First-principles data

crystal; symmetry; case; method; result; expt.
BeBCN₃; No. 11; -; r2SCAN meta-GGA; "density ρ 2.19 g/cc; formation energy with respect to competing phases -12 meV atom⁻¹; E_coh 6.20 eV atom⁻¹"; -
Sr₂HgF₆; No. 189; -; r2SCAN meta-GGA; "density ρ 6.51 g/cc; formation energy with respect to competing phases 35 meV atom⁻¹; E_coh 4.37 eV atom⁻¹"; -
MoCoB; Pnma; -; r2SCAN meta-GGA; formation enthalpy -0.38 eV atom⁻¹; -
chalcopyrite ZnGeAs2; I-42d; -; HSE06 hybrid DFT; computed band-gap energy 1.12 eV; band gap 1.15 eV (chalcopyrite, at Γ)
Ba₂AgTeO₆; No. 87; -; r2SCAN meta-GGA; "density ρ 6.84 g/cc; formation energy with respect to competing phases -7 meV atom⁻¹; E_coh 4.51 eV atom⁻¹"; -
Lu₂HgF₈; No. 12; -; DFT (PBEsol); density ρ 8.65 g/cc; -
GdB2; P6/mmm; -; r2SCAN meta-GGA; volume per atom 12.4 Å3/atom; -
Cr₂Se₂Cl; No. 62; double counting: fixed, kelvin: 600; PBEsol+DMFT at 600 K with a fixed double counting; share of the density of states projected onto magnetic ions at the poorer gap edge in dynamical mean-field theory (0 if there is no gap or a wide band sets it) 0.0 %; -